DFT results

Task: estimate the LAK on r²SCAN geometries result for a Ga atom (bonded to 5 O; to 4 O without the defect; 2.52 Å from the defect) at interstitial H (charge -1; as a hydroxyl; nearest metals Ga at 2.5 Å, Ga at 2.7 Å, In at 2.7 Å, Ga at 3.3 Å and Zn at 3.3 Å) in low-density amorphous InGaZnO4 (5.24 g/cm³) (remark: such values missed their lab check; a learned potential made the glass; metals trap two of the electrons, and in HSE06 such forms are almost never as stable as charge +1; includes a lasting rearrangement of the glass).
Answer: ⁷¹Ga NMR quadrupolar coupling parameter C_Q -3.4 MHz